## SiO₂(101) (α-cristobalite, 4.9 single silanols/nm²), band of the bend of OH bonded to Si (one mode per cell) at the reacting site before the step Hf-O-H* + GaMe3 → Hf-O-GaMe2* + CH4 (earlier: HfCl4 binds at O-H and loses Cl as HCl, then H2O replaces the grafted group's Cl with OH, releasing HCl (three times)), cell area 1.6 nm²
rev-vdW-DF2 results
remark: such values missed their lab check in r2SCAN+rVV10
band position (harmonic approximation): 1073 cm^-1